DFT results

| compound | system | theory | remark | result |
|---|---|---|---|---|
| amorphous multicomponent oxide with In, Ga and Zn cations in a mole ratio of 1:1:4 | 12 Ga atoms, defect-free, melt-quenched sample 6 | r2SCAN meta-GGA | not checked against measurements; a learned potential made the glass | initial-state Ga 1s core-electron binding energy (CEBE) relative to the mean of all Ga atoms, averaged across the 9 with bonds to 4 O -0.06 eV; initial-state Ga 1s core-electron binding energy (CEBE) relative to the mean of all Ga atoms, averaged across the 3 with bonds to 5 O 0.18 eV |
| amorphous In-Ga oxide (In:Ga = 1:5) | 60 Ga atoms, defect-free, quenched sample 7 | r2SCAN meta-GGA | not checked against measurements; a learned potential made the glass | initial-state Ga 1s core-electron binding energy (CEBE) relative to the mean of all Ga atoms, averaged across the 26 with bonds to 4 O 0.17 eV; initial-state Ga 1s core-electron binding energy (CEBE) relative to the mean of all Ga atoms, averaged across the 29 with bonds to 5 O -0.12 eV; initial-state Ga 1s core-electron binding energy (CEBE) relative to the mean of all Ga atoms, averaged across the 5 with bonds to 6 O -0.18 eV |